When the (001) surface of Ir6ZnAl5 (P4/mmm) is calculated with DFT (r2SCAN) (remark: on the Ir side of (001), nearest to Ir), the dissociation barrier of adsorbed H2O (r2SCAN) is 0.78 eV, the adsorption energy ΔE_ads of H2O dissociated into neighboring fragments, calculated with r2SCAN is -0.94 eV and the r2SCAN transition-state energy for H2O dissociation is -0.05 eV. We ran hybrid DFT (HSE06) on PbS2 (I4/mcm) and found that its computed min. direct gap is 1.36 eV. When CsPd2AlGe (P4/nmm, no. 129) is calculated with DFT (PBEsol), the shear modulus μ is 7 GPa and the modulus of elasticity in tension is 16 GPa. When SrC2-II is calculated with r2SCAN+rVV10, the self-trapping energy EST of a hole is 0.50 eV and the energy of the self-trapped hole level above the valence band maximum is 1.22 eV. When the (111) IrPt7Si4 surface (P-43m, no. 215) is calculated with DFT (r2SCAN) (remark: on the IrPt3 side of (111), next to Ir), the dissociative adsorption barrier of gas-phase CH4 (r2SCAN) is 0.37 eV, the dissociation barrier of adsorbed CH4 (r2SCAN) is 0.50 eV, the r2SCAN transition-state energy for CH4 dissociation is 0.37 eV and the adsorption energy ΔE_ads of CH4 dissociated into neighboring fragments, calculated with r2SCAN is -0.03 eV. We ran DFT (r2SCAN) on Tl2WO6 (P42/mnm, no. 136) and found that its volume per atom is 13.4 Å^3/atom. When AlPO4 (P-1, no. 2) is calculated with r2SCAN+rVV10, the formation energy per atom is -2.86 eV/atom. As measured, AlPO4 (phase not stated) has a formation enthalpy of -1733.8 kJ/mol (single crystal, 298 K). When the (11-23) surface of Sr2Pd2Au15 (R-3m) is calculated with DFT (r2SCAN), the surface energy σ is 0.96 J/m^2. We ran DFT (r2SCAN) on Hf5Ta2C6O2 (R-3m) and found that its formation energy per atom is -1.48 eV/atom. We ran DFT (r2SCAN) on Sc3CO2 (P-3m1) and found that its shear modulus μ is 119 GPa and its modulus of elasticity in tension is 289 GPa. When Sc4ON3 (P4/mmm) is calculated with DFT (r2SCAN), the formation energy per atom is -2.49 eV/atom. We ran DFT (r2SCAN) on Yb3AsN (Pm-3m) and found that its net magnetization is 0.00 μB per atom. We ran hybrid DFT (HSE06) on Sn2O3 (R3m, no. 160) and found that its formation energy per atom is -1.32 eV/atom. We ran DFT (r2SCAN) on WO3 (Cc, no. 9) and found that its electron polaron hopping barrier is 0.14 eV. We ran hybrid DFT (HSE06) on Al2Rh4O9 (P-3c1, no. 165) and found that its computed electronic band gap is 3.14 eV. We ran DFT (r2SCAN) on HfTi2N3 (P63/mmc) and found that its net magnetization is 0.00 μB per atom. We ran r2SCAN+U on Lu6V5SiO24 (I-4m2) and found that its formation energy per atom is -3.16 eV/atom. We ran DFT (r2SCAN) on Li3MgCd2Te3Br3 (Pmn21, no. 31) and found that its volume per atom is 30.6 Å^3/atom. We ran DFT (r2SCAN) on Zr7N8 (P-1, no. 2) and found that its mass density is 6.57 g/cm^3, its energy relative to competing phases is 3 meV per atom, its E_coh per atom is 7.09 eV/atom and its density of states at the Fermi level is 0.23 per eV per atom. We ran revTPSS on Pt4Ag4Ga (R-3m, no. 166) and found that its mass density is 14.54 g/cm^3 and its density of states at the Fermi level is 0.37 per eV per atom. When NaLiHfN2 (P3m1, no. 156) is calculated with DFT (r2SCAN), the net magnetization is 0.00 μB per atom. We ran DFT (r2SCAN) on Fe5Co2Ga (P4/mmm, no. 123) and found that its volume per atom is 11.8 Å^3/atom. When the (010) surface of CoAlGeO5 (P-1) (no spin) is calculated with DFT (r2SCAN), the surface energy σ is 1.43 J/m^2. We ran DFT (r2SCAN) on OsIrSiP7 (Pc, no. 7) and found that its shear modulus μ is 117 GPa and its modulus of elasticity in tension is 284 GPa.